Compound & Symmetry & Theory & ΔE$_{f}$ [eV/atom] \\
\hline
V$_{2}$STe$_{2}$ & P$\bar{6}$m2 & DFT (PBEsol) & -0.4 \\